Computed values

We ran DFT-LDA on RbK5P2 in P3m1 (remark: doubtful: it includes the strain energy of another functional's geometry) and found that its formation energy per atom is -0.27 eV atom⁻¹.

When rhombohedral Sc2OSeF2 in R-3m, #166 is calculated with DFT (PBEsol), the formation energy per atom is -3.14 eV atom⁻¹.

We ran hybrid DFT (HSE06) on tetragonal Zr2MoAg in P4/mmm, #123 (remark: doubtful: it includes the strain energy of another functional's geometry) and found that its formation energy per atom is -0.07 eV atom⁻¹.

When cubic SrLu2Se4 in Fd-3m, #227 is calculated with DFT (PBEsol), the formation energy per atom is -1.79 eV atom⁻¹.

We ran DFT-LDA on Mg2Cd4S3Se3 in P3m1 and found that its formation energy per atom is -0.83 eV atom⁻¹.

We ran OFR2 on Hf2CS in R3m and found that its formation energy per atom is -1.49 eV atom⁻¹.

When tetragonal Y2AuIn in P4/mmm, #123 is calculated with r2SCAN+rVV10+SOC, the formation energy per atom is -0.80 eV atom⁻¹.

When Al2IClBr4 in P1 is calculated with rVV10 (remark: doubtful: it relaxed to a cell whose proportions differ from the given one's by over 8%), the formation energy per atom is -1.35 eV atom⁻¹.

We ran MS-PBEl on hexagonal Mg2NiSi in P63/mmc, #194 (remark: doubtful: it includes the strain energy of another functional's geometry) and found that its formation energy per atom is -0.22 eV atom⁻¹.

When AgCuIn2 in I4/mmm is calculated with DFT (r2SCAN), the formation energy per atom is 0.11 eV atom⁻¹.

We ran DFT (r2SCAN) on orthorhombic Cr3VCN in Imm2, #44 and found that its formation energy per atom is -0.18 eV atom⁻¹.

When Pd4CuAl3 in P4/mmm is calculated with vdW-DF2, the formation energy per atom is -0.69 eV atom⁻¹.

We ran DFT (PBEsol) on tetragonal BaRu2AsP in I4mm, #107 and found that its formation energy per atom is -0.85 eV atom⁻¹.

We ran r2SCAN+SOC on tetragonal RePt8 in I4/mmm, #139 and found that its formation energy per atom is -0.03 eV atom⁻¹.

When BaSr2Ca2Mg in I-4m2 is calculated with hybrid DFT (HSE06), the formation energy per atom is 0.00 eV atom⁻¹.

We ran DFT (r2SCAN) on cubic YCu2Pb in Fm-3m, #225 and found that its formation energy per atom is -0.24 eV atom⁻¹.